Compound  Space group  System  Method  Remark  Result
gas-phase reaction Hf(SiH3)4 → Hf(SiH3)3 + SiH3  -  -  ωB97M-V//PBE0-D3(BJ)  not checked against measurements  bond dissociation enthalpy at 298 K 248.0 kJ/mol; Gibbs energy of reaction at 298 K and 1 bar 203 kJ/mol; Gibbs energy of reaction at 500 K and 1 bar 170 kJ/mol; Gibbs energy of reaction at 700 K and 1 bar 138 kJ/mol
gas-phase dissociation HfF4(PMe3) → HfF4 + PMe3  -  -  ωB97M-V//ωB97X-D3(BJ)  not checked against measurements  bond dissociation energy at 0 K 0.90 eV
amorphous indium-zinc oxide (2:1 In:Zn)  -  O atom (bonded to 3 In and 1 Zn at 2.05 to 2.24 Å), defect-free, quenched sample 1  r2SCAN with semicore states  such values missed their lab check; a learned potential made the glass  quadrupole coupling C_Q of ¹⁷O 3.12 MHz
a-In–Ga–Zn–O with cation ratio In:Ga:Zn = 4:2:3  -  In atom (bonded to 5 O; 3.76 Å from the defect) at interstitial H (charge -1; as H on metal; nearest metals In at 1.8 Å, In at 2.1 Å, Zn at 2.5 Å, Ga at 2.5 Å and Zn at 3.2 Å)  r2SCAN  not checked against measurements; a learned potential made the glass; usually not the lowest form at this charge; without the cell's charged background, about 0.2 eV higher per unit of positive charge; with the core hole its sign may differ  initial-state In 1s binding-energy shift (relative to its element's mean in the defect-free film) -0.26 eV; initial-state In 1s binding-energy shift (relative to the same atom without the defect) -0.11 eV
free-standing (001) slab of monoclinic (P21/c) ZrO₂ with 4 cation layers  -  with 2 H2O taken up on each face per 27 Å² cell  r2SCAN+rVV10  not checked against measurements  mean bond length of O bound to 2 cations (at the surface) 2.04 Å; mean Bader charge of O bound to 2 cations (at the surface) -1.28 e; mean bond length of O bound to 3 cations (at the surface) 2.11 Å; mean Bader charge of O bound to 3 cations (at the surface) -1.31 e; mean bond length of O bound to 4 cations (at the surface) 2.22 Å; mean Bader charge of O bound to 4 cations (at the surface) -1.35 e
gaseous SbCl2(SH)  -  name: dichloro(sulfanyl)antimony  B2GP-PLYP-D3(BJ)//ωB97X-D3(BJ)  not checked against measurements  vertical ionization energy 10.03 eV; adiabatic ionization energy 9.56 eV; vertical electron affinity 0.34 eV; adiabatic electron affinity 1.88 eV; anion vertical detachment energy 3.17 eV
the gas-phase dissociative ionization e⁻ + MoOCl(NEtMe) → MoOCl⁺ + NEtMe + 2 e⁻  -  -  r2SCAN-D4//ωB97X-D3(BJ)  not checked against measurements; a ground state's spin is unsure  thermochemical threshold energy at 0 K 11.65 eV
CH₃N* → CH₃* + N* on Ni/Si-terminated NiSi(111)  -  -  optB88-vdW//rev-vdW-DF2  the same calculation in rev-vdW-DF2 missed its lab check  activation barrier from the adsorbed reactant 2.15 eV
β-N₄Si₃  -  germanium-for-silicon substitution, charge -1, spin 1/2, about Cs symmetry, nucleus: Si with 4 N at 1.65 to 1.74 Å, 3.03 Å from the atom with the most spin, mean of 2 alike  DD-PBE0 on HSE06 geometries  this charge is never the stable one; the isotropic part lacks core polarization  isotropic ²⁹Si hyperfine coupling a -40.2 MHz; axial ²⁹Si hyperfine coupling b (A∥ = a + 2b) -4.43 MHz
CoAl-on-CoAl(110) thermal ALD (Al/Co-terminated starting surface, CoCl₂ pulse, then Al(CH₃)₂Cl pulse, then H₂ pulse)  -  doses: 10 Pa for 2 s then 100 Pa for 10 s then 100 Pa for 10 s, with 5 s purges  a mean-field microkinetic model on r2SCAN+rVV10//rev-vdW-DF2 (worse than guessing on published processes)  this model missed its lab check; growth from the precursor alone may be false; the slab's lower magnetic state isn't used; self-limited growth, off the film's composition; the amount may depend on the film's assumed reach  net Al growth per cycle (400 °C) 6.3 atoms/nm²; net Co growth per cycle (400 °C) 15 atoms/nm²
a-In–Ga–Zn–O with cation ratio In:Ga:Zn = 5:1:3  -  10 O atoms (those within 4 Å of the defect) at interstitial H (charge -1; as H on metal; nearest metals Zn at 1.7 Å, In at 1.7 Å, Zn at 2.5 Å, In at 3.1 Å and In at 3.3 Å)  r2SCAN  not checked against measurements; a learned potential made the glass; usually not the lowest form at this charge; without the cell's charged background, about 0.2 eV higher per unit of positive charge  mean initial-state O 1s binding-energy shift (relative to the same atoms without the defect) -0.27 eV
bare wurtzite ZnO(10-10)  -  ordered monolayer of the thiol C12H26S (R-SH → RS* + H*, R = dodecyl, H* on a surface anion), 4.47 molecules per nm², 3 per cell  rev-vdW-DF2  not checked against measurements  reaction energy per molecule (from the uncoated surface and the gas, negative if favourable) -2.69 eV; reaction energy per area (from the uncoated surface and the gas, negative if favourable) -12.0 eV/nm²
gas-phase dissociative electron attachment e⁻ + Ga(allyl)2 → Ga(allyl)⁻ (rearranged) + allyl  -  -  PBE0-D3(BJ)//ωB97X-D3(BJ)  not checked against measurements  thermochemical threshold energy at 0 K 0.52 eV
F-terminated bixbyite Y₂O₃(111) (3.1 F nm⁻²)  -  reaction Y(CH3)* + F* + CH4(g) → Y(CH3)2* + HF(g) at a top Y atom (originally bonded to 3 O and 3 F), 1.94 nm² cell  HSE06-D3(BJ)//r2SCAN+rVV10  not checked against measurements; a state may be metastable  reaction energy of the ligand's uptake 2.90 eV
wurtzite BeO  -  interstitial hydrogen atom, charge +1, C3v symmetry, local vibrational mode: the only one, mainly a stretch of O-H  r2SCAN  -  harmonic wavenumber 3873 cm-1; harmonic wavenumber (D in place of the defect's H) 2810 cm-1; harmonic wavenumber (¹⁸O in place of ¹⁶O at an O 0.96 Å from the defect's H) 3862 cm-1
3C-CSi  -  chromium-for-carbon substitution  r2SCAN  -  unpaired electrons (charge +3) 1; unpaired electrons (charge +2) 2; unpaired electrons (charge +1) 3; unpaired electrons (charge 0) 2; local moment on the Cr atom (charge +3, in its PAW sphere) 0.81 μB; local moment on the Cr atom (charge +2, in its PAW sphere) 1.47 μB
Ca–Ga pair (neutral atoms, isolated)  -  lowest electronic state found, relative to the separate atoms  scalar-relativistic CCSD(T)  not checked against measurements  interaction energy (0.5 Å apart) 1149.9 eV; interaction energy (0.6 Å apart) 615.0 eV; interaction energy (0.7 Å apart) 359.1 eV; interaction energy (0.8 Å apart) 226.0 eV; interaction energy (0.9 Å apart) 148.9 eV; interaction energy (1 Å apart) 99.83 eV
polar orthorhombic HfO₂  Pca2₁  ruthenium-for-hafnium substitution  DD-RSH-CAM  a further charge may be stable  lowest stable charge -4 e
Mo₃NNi₂  P4₁32  r2SCAN structure  r2SCAN  -  ballistic conductance per area (across the (001) plane) 0.192 ×10¹⁵ S/m²; ballistic conductance per area (across the (110) plane) 0.177 ×10¹⁵ S/m²; ballistic conductance per area (across the (111) plane) 0.185 ×10¹⁵ S/m²
bare Ru(0001)  -  reaction [C4H9S]* + RuCp2 → C5H5* + [C4H9S]Ru(C5H5) (RuCp2 = bis(cyclopentadienyl)ruthenium) at a full inhibitor layer of butanethiol (bound by BuSH → C4H9S* + ½ H2; 5.7 per nm²), 1.57 nm² cell, gas at 10 Pa  transition-state theory on r2SCAN+rVV10  not checked against measurements; a higher saddle may lie on the way; an inhibitor lifts off the surface, over an unknown barrier; from a constrained structure, not a true saddle; includes a rearrangement of the surface; the top may be a constrained point on the way into the layer; with estimated vibrations  Arrhenius activation energy of the reaction from the adsorbed state (250 °C) 4.00 eV; log10 of the prefactor of the reaction from the adsorbed state in s⁻¹ (250 °C) 12.1; log10 of the rate constant of the reaction from the adsorbed state in s⁻¹ (250 °C) -26.5; log10 of the reaction probability per collision (250 °C) -38.9
Ge:P (Fd-3m, [P] = 3.4×10²⁰ cm⁻³, 0.781% of Ge sites)  -  periodic array of neutral dopants, at the undoped r2SCAN lattice, no spin-orbit coupling, conduction band edge taken at L  LAK on r2SCAN geometries  not checked against measurements; the mass is rough, as the band is strongly mixed  band velocity relative to the undoped band's (corrected for the array's band folding, at the Fermi surface) 0.94
N(CH₃)₂* dissociation to CH₃NCH₂* + H* over Si-terminated TiSi(210) (lattice constants b < c < a)  -  -  RPBE//rev-vdW-DF2  -  activation barrier from the adsorbed reactant 1.08 eV
gaseous HfCl(NMe2)2⁺  -  singlet, cation of: chlorobis(dimethylamido)hafnium  ωB97X-D3(BJ)  -  zero-point energy 4.531 eV
Lu- and Ta-codoped o-ZrO₂ (Pca2₁), Lu at 12.5% and Ta at 12.5% of the cation sublattice  -  stress-free, one quasi-random Zr24Lu4Ta4O64 cell  r2SCAN  not checked against measurements  lattice constant a 5.284 Å; lattice constant b 5.069 Å; lattice constant c 5.099 Å
2H-Se₂W  -  chlorine-for-selenium substitution adjacent to a phosphorus-for-selenium substitution, 2H polytype, at the measured lattice, charge 0, atom: Cl with 3 W at 2.47 Å, part of the defect  PBEsol ΔSCF on r2SCAN geometries  such values missed their lab check, which had only other elements  core-level Cl 2p binding-energy shift (relative to Cl on Se's site at charge +1) -0.46 eV
anatase TiO2 with 1 Y for Ti and 1 Sb for Ti in 8 formula units  -  lowest arrangement found, stress-free, space group P1  r2SCAN+rVV10  not checked against measurements  largest displacement of O from its ideal site 0.59 Å
amorphous In-Ga-Zn oxide (In:Ga:Zn = 2:3:1)  -  O atom (bonded to 1 In, 2 Ga and 1 Zn; to 1 In and 3 Ga without the defect; 2.59 Å from the defect) at an O vacancy holding one H (charge -1; as H on metal; the missing O was bonded to 1 In, 2 Ga and 1 Zn; nearest metals Zn at 1.5 Å, Ga at 1.8 Å, Ga at 2.1 Å, Zn at 2.6 Å and In at 3.6 Å)  r2SCAN  such values missed their lab check; a learned potential made the glass; metals trap two of the electrons, and in HSE06 such forms are almost never as stable as charge +1; the sign means little, as η is near 1  quadrupole coupling C_Q of ¹⁷O 4.39 MHz; field-gradient asymmetry η 0.93
amorphous In-Ga-Zn oxide (In:Ga:Zn = 1:3:6)  -  O atom (neighbours Ga at 1.79 Å (which has 4 O), Zn at 1.89 Å (4 O), Zn at 1.92 Å (3 O); 2.54 Å from the defect) at interstitial H (charge -1; as H on metal; nearest metals Zn at 1.7 Å, Zn at 1.7 Å, Ga at 2.6 Å, Zn at 2.7 Å and Ga at 3.0 Å)  LAK on r2SCAN geometries  such values missed their lab check; a learned potential made the glass; usually not the lowest form at this charge  quadrupole coupling C_Q of ¹⁷O 3.39 MHz; field-gradient asymmetry η 0.77
electron attachment to an isolated Sc(SH)₃ molecule with dissociation into neutral Sc(SH)₂ and the SH⁻ anion  -  -  CCSD(T)//ωB97X-D3(BJ)  not checked against measurements  thermochemical threshold energy at 0 K 1.81 eV
gaseous Se(NCO)  -  name: (isocyanato)selenium  ωB97M-V//ωB97X-D3(BJ)  not checked against measurements  adiabatic ionization energy 9.05 eV
the gas-phase dissociation GeMe2(iPr) → GeMe(iPr) + CH3  -  -  ωB97M-V//ωB97X-D3(BJ)  not checked against measurements  bond dissociation energy at 0 K 2.06 eV
gas-phase reaction Sc(NMe2)3 + NH3 → Sc(NH2)(NMe2)2 + HNMe2  -  -  ωB97M(2)//PBE0-D3(BJ)  not checked against measurements  reaction enthalpy at 298 K -1.8 kJ/mol